an extra Pb atom in amorphous Si3N4, Fermi level at mid-gap by DD-PBE0 on r2SCAN geometries (remark: not checked against measurements; a learned potential made the glass; no lower charge was tried; the guest binds to a flaw of the glass in some cells) → most stable charge state 0.00 e
gallium arsenide (GaAs) (F-43m), As-site C at the As core of the 90° Lomer dislocation, Burgers vector 1/2⟨110⟩, line along ⟨110⟩, glide plane (001), core structure: 5/7 ring, one defect per 16.0 Å of line by HSE06 on r2SCAN geometries (remark: not checked against measurements; the crystal between the cell's cores is strongly sheared) → most stable charge state (at the core, Fermi level 47% of the way up the gap) -1 e, most stable charge state (in the bulk, Fermi level 47% of the way up the gap) -1 e
interstitial Y in a-SiCN:H with 39 at.% H, electron chemical potential at midgap by r2SCAN meta-GGA (remark: not checked against measurements; the glass is a bond-switching model) → most stable charge state 1 e
additional lithium atom in the amorphous SnO2 matrix, electron chemical potential at midgap by r2SCAN meta-GGA (remark: not checked against measurements; a learned potential made the glass) → most stable charge state 1 e
extra Rh atom in fluorosilicate glass (SiOF) with 7% F, electron chemical potential at midgap by r2SCAN meta-GGA (remark: not checked against measurements; the glass is a bond-switching model) → most stable charge state 1 e
additional calcium atom in the amorphous Al2O3 matrix, electron chemical potential at midgap by r2SCAN+rVV10 on r2SCAN geometries (remark: not checked against measurements; a learned potential made the glass) → most stable charge state 2 e
an extra Y atom in amorphous Si4O5N2, Fermi level at mid-gap by r2SCAN meta-GGA (remark: not checked against measurements; a learned potential made the glass) → most stable charge state 1 e
additional germanium atom in the amorphous Si3N4 matrix, electron chemical potential at midgap by r2SCAN meta-GGA (remark: not checked against measurements; a learned potential made the glass; no lower charge was tried; the guest binds to a flaw of the glass in some cells) → most stable charge state 0.00 e
additional gallium atom in the amorphous Si2N2O matrix, electron chemical potential at midgap by HSE06 on r2SCAN geometries (remark: not checked against measurements; a learned potential made the glass; the guest binds to a flaw of the glass in some cells) → most stable charge state 1 e
an extra Mo atom in amorphous TiO2, Fermi level at mid-gap by r2SCAN meta-GGA (remark: not checked against measurements; a learned potential made the glass) → most stable charge state 6 e
an extra Pb atom in organosilicate glass (SiCOH) with two methyl groups to three Si, Fermi level at mid-gap by r2SCAN+rVV10 on r2SCAN geometries (remark: not checked against measurements; the glass is a bond-switching model; a higher charge may be more stable) → most stable charge state 1 e
amorphous BN (sp²-bonded) containing one interstitial Mg atom, electron chemical potential at midgap by DD-PBE0 on r2SCAN geometries (remark: not checked against measurements; the glass is a bond-switching model; no lower charge was tried) → most stable charge state 0.00 e
an extra Cu atom in hydrogenated amorphous silicon carbonitride (SiCN:H) with 39% H, Fermi level at mid-gap by DD-PBE0 on r2SCAN geometries (remark: not checked against measurements; the glass is a bond-switching model; no lower charge was tried) → most stable charge state 1 e
single Al interstitial in low-density amorphous SiO2, electron chemical potential at midgap by r2SCAN meta-GGA (remark: not checked against measurements; the glass is a bond-switching model; a higher charge may be more stable) → most stable charge state 1 e
additional lithium atom in the amorphous Al3O3N matrix, electron chemical potential at midgap by HSE06 on r2SCAN geometries (remark: not checked against measurements; a learned potential made the glass) → most stable charge state 1 e
Y interstitial in carbon-doped oxide (SiCOH) with CH3:Si = 2:3, electron chemical potential at midgap by PBEsol on r2SCAN geometries (remark: not checked against measurements; the glass is a bond-switching model; a higher charge may be more stable) → most stable charge state 1 e
an extra Ru atom in hydrogenated amorphous carbon (a-C:H) with 36% H, Fermi level at mid-gap by HSE06 on r2SCAN geometries (remark: not checked against measurements; the glass is a bond-switching model) → most stable charge state 0.00 e
Si (Fd-3m), Mg on Si's site at the Frank partial of interstitial type, Burgers vector 1/3⟨111⟩, line along ⟨110⟩, fault plane (111), core structure: 5/7 ring, with every atom fourfold, one defect per 15.4 Å of line by HSE06 on r2SCAN geometries (remark: not checked against measurements) → most stable charge state (at the core, Fermi level at mid-gap) 0.00 e, most stable charge state (in the bulk, Fermi level at mid-gap) -1 e, transition level above the bulk valence band (+1/0, in the bulk) 0.24 eV, transition level above the bulk valence band (0/-1, in the bulk) 0.45 eV, transition level above the bulk valence band (-1/-2, in the bulk) 0.81 eV
an extra Ga atom in organosilicate glass (SiCOH) with one methyl group to each Si, Fermi level at mid-gap by r2SCAN meta-GGA (remark: not checked against measurements; the glass is a bond-switching model) → most stable charge state 1 e
an extra K atom in hydrogenated amorphous silicon carbonitride (SiCN:H) with 39% H, Fermi level at mid-gap by DD-PBE0 on r2SCAN geometries (remark: not checked against measurements; the glass is a bond-switching model) → most stable charge state 1 e
an extra Li atom in amorphous Nb2O5, Fermi level at mid-gap by r2SCAN+rVV10 on r2SCAN geometries (remark: not checked against measurements; a learned potential made the glass) → most stable charge state 1 e
carbon (C) (Fd-3m), carbon vacancy at the full 60° dislocation, Burgers vector 1/2⟨110⟩, line along ⟨110⟩, glide plane (111), core structure: glide set, with a 5/7 ring and its core atoms paired along the line, one defect per 10.1 Å of line by HSE06 on r2SCAN geometries (remark: not checked against measurements) → most stable charge state (at the core, Fermi level at mid-gap) 0.00 e, most stable charge state (in the bulk, Fermi level at mid-gap) -1 e, transition level above the bulk valence band (0/-1, at the core) 3.67 eV, transition level above the bulk valence band (+2/+1, in the bulk) 0.24 eV, transition level above the bulk valence band (+1/0, in the bulk) 0.75 eV, transition level above the bulk valence band (0/-1, in the bulk) 2.27 eV
additional potassium atom in the amorphous MgSiO3 matrix, electron chemical potential at midgap by HSE06 on r2SCAN geometries (remark: not checked against measurements; a learned potential made the glass) → most stable charge state 1 e
AlN (P63mc), N vacancy at the threading mixed (a+c) dislocation, Burgers vector 1/3⟨11-23⟩, line along [0001], glide plane (1-100), lowest core structure found, one defect per 10.0 Å of line by HSE06 on r2SCAN geometries (remark: not checked against measurements) → most stable charge state (at the core, Fermi level at mid-gap) 1 e, most stable charge state (in the bulk, Fermi level at mid-gap) 1 e, transition level above the bulk valence band (+3/+2, at the core) 1.98 eV, transition level above the bulk valence band (+2/+1, at the core) 1.99 eV, transition level above the bulk valence band (+1/-1, at the core) 3.54 eV, transition level above the bulk valence band (-1/-2, at the core) 3.93 eV
additional lanthanum atom in the amorphous Si2N2O matrix, electron chemical potential at midgap by r2SCAN meta-GGA (remark: not checked against measurements; a learned potential made the glass; the guest binds to a flaw of the glass in some cells) → most stable charge state 1 e
single Cu interstitial in low-density amorphous SiO2, electron chemical potential at midgap by DD-PBE0 on r2SCAN geometries (remark: not checked against measurements; the glass is a bond-switching model) → most stable charge state 1 e
silicon carbide (SiC) (P63mc), C-site B impurity at the basal 90° Shockley partial dislocation with Si core, 4H polytype, Burgers vector 1/3⟨1-100⟩, line along ⟨11-20⟩, glide plane (0001), core structure: glide set, with the double-period reconstruction, one defect per 12.3 Å of line by HSE06 on r2SCAN geometries (remark: not checked against measurements) → most stable charge state (at the core, Fermi level at mid-gap) -1 e, most stable charge state (in the bulk, Fermi level at mid-gap) -1 e, transition level above the bulk valence band (+1/-1, at the core) 1.46 eV, transition level above the bulk valence band (+1/0, in the bulk) 0.01 eV, transition level above the bulk valence band (0/-1, in the bulk) 0.59 eV
an extra Cu atom in amorphous CaMgSi2O6, Fermi level at mid-gap by r2SCAN+rVV10 on r2SCAN geometries (remark: not checked against measurements; a learned potential made the glass) → most stable charge state 1 e
Ba interstitial in carbon-doped oxide (SiCOH) with CH3:Si = 2:3, electron chemical potential at midgap by DD-PBE0 on r2SCAN geometries (remark: not checked against measurements; the glass is a bond-switching model) → most stable charge state 2 e
additional sodium atom in the amorphous Al2O3 matrix, electron chemical potential at midgap by r2SCAN meta-GGA (remark: not checked against measurements; a learned potential made the glass) → most stable charge state 1 e
interstitial Ga in PSG, P/Si = 0.125, electron chemical potential at midgap by PBEsol on r2SCAN geometries (remark: not checked against measurements; the glass is a bond-switching model) → most stable charge state 1 e
indium phosphide (InP) (F-43m), Ge substituting for P at the P core of a 30° Shockley partial, Burgers vector 1/6⟨112⟩, line along ⟨110⟩, glide plane (111), core structure: glide set, with its core atoms paired along the line, one defect per 16.7 Å of line by HSE06 on r2SCAN geometries (remark: not checked against measurements) → most stable charge state (at the core, Fermi level at mid-gap) -1 e, most stable charge state (in the bulk, Fermi level at mid-gap) -1 e, transition level above the bulk valence band (0/-1, in the bulk) 0.22 eV